- Sb2Te3 (antimony telluride) (#12): r2SCAN+D4 net magnetization 0.00 μ_B/atom
- SbO(SO4)F (#14), (100)-oriented surface: r2SCAN+rVV10 electron affinity E_ea calculated with a semilocal XC functional 6.22 eV, E_vac − E_VBM (semilocal DFT) 9.89 eV
- Sc3Rh4Hg2H (#139): r2SCAN density 9.87 g/cc, decomposition energy (negative if stable) 73 meV/atom, E_coh 4.36 eV atom⁻¹, N(E_F) 0.38 per eV per atom
- Ca39RuO40 (#83): r2SCAN modulus of rigidity (G) 82 GPa, Young's modulus E 200 GPa
- TlMg7RhSn15O40 (#6): HSE06 theoretical VBM–CBM gap 1.93 eV
- BiAlO3 (#26): r2SCAN mean atomic volume 11.9 Å3/atom
- Pd3Se8 (#4): r2SCAN density 5.53 g/cc, decomposition energy (negative if stable) 11 meV/atom, E_coh 3.21 eV atom⁻¹
- YPd2Ga (#194), (0001)-oriented surface: PBEsol surface energy per unit area 1.43 J m-2
- Rb2B3C13 (#191): r2SCAN incompressibility 97 GPa
- NdSm2Ta3O12 (P21/c): r2SCAN, of the electrons alone, at long wavelengths double refraction 0.050, refractive index n 2.157
- Li3Mg2Be2Al3S10 (P21): DD-r2SCANH theoretical VBM–CBM gap 6.15 eV
- AsTe3 (#2): r2SCAN+rVV10 net magnetization 0.00 μ_B/atom
- RuZn3H (#74): r2SCAN modulus of rigidity (G) 46 GPa, Young's modulus E 124 GPa
- ordered W3Ge0.5Si0.5 (#99): r2SCAN modulus of rigidity (G) 168 GPa, Young's modulus E 420 GPa
- CuAu-type In0.5Ga0.5As: r2SCAN+rVV10 incompressibility 66 GPa
- CuTa2O6 (P42/mnm), (100) surface: r2SCAN+U+rVV10 surface energy per unit area 1.31 J m-2
- Na2TcN (#71): r2SCAN mean atomic volume 18.4 Å3/atom
- TaNF2 (#63): r2SCAN+rVV10 formation energy -2.35 eV atom⁻¹
- Ru4Ir6Sb11Te9 (#1): r2SCAN+rVV10 formation energy -0.38 eV atom⁻¹
- BiInF8 (#12), (001)-oriented surface: DD-RSH-CAM, as a correction to r2SCAN+rVV10 (remark: the crystal distorts in a learned potential) depth of the valence band maximum below the vacuum level from DD-RSH-CAM 15.24 eV, EA (DD-RSH-CAM) 5.90 eV
- PbAl2S3 (#164), (0001)-oriented surface: r2SCAN surface energy per unit area 0.03 J m-2
- LiNiO2 (lithium nickel oxide) (#12): r2SCAN+U incompressibility 136 GPa
- Li2Ta7C6N2 (#12): r2SCAN formation energy -0.72 eV atom⁻¹
- SrAg2O2 (#141), point defect Rb_Sr: the study of a defect (r2SCAN, against HSE06's band edges) defect formation energy at mid-gap under the most favorable growth conditions -0.62 eV
- MgUHf22O24N16 (#6): r2SCANh theoretical VBM–CBM gap 2.63 eV
- Rb2TeO3 (rubidium tellurite) (#14): r2SCAN+rVV10 formation energy -1.66 eV atom⁻¹
- Ti2TcAl (#51): r2SCAN mean atomic volume 15.4 Å3/atom
- Sr2Pb5Cu2S8 (#2): r2SCAN formation energy -0.98 eV atom⁻¹
- ZrWTeO8 (#5): r2SCAN ε_∞ (r2SCAN) 4.23
- Pd2PtAs (#82): HSE06 theoretical VBM–CBM gap 0.00 eV
- Co3Mn4O14 (#9): r2SCAN+U+rVV10 (remark: the magnetic order is undecided) largest site-resolved magnetic moment 2.66 Bohr magnetons, spontaneous magnetization 0.68 T, magnetic energy difference ΔE = E_other − E_FM (lowest-energy other order) 0.0 meV per magnetic atom
- La2Sc2SnSiO (#12): r2SCAN largest site-resolved magnetic moment 0.21 Bohr magnetons, spontaneous magnetization 0.12 T, abs((N_↑ − N_↓)/(N_↑ + N_↓)) at E_F 27 %